Fe2PtNi (space group Pmmm, #47), (010)-plane biaxial strain: +4.5% | DFT-PBEsol | net magnetization: 1.67 μB/atom
BaLa3Cr4O12 (space group Pm, #6) | PBE+U | net magnetization: 0.00 μB/atom